orthorhombic Ir1 Mo1 Pt1 W1 [#47] / PBEsol / compression modulus: 336 GPa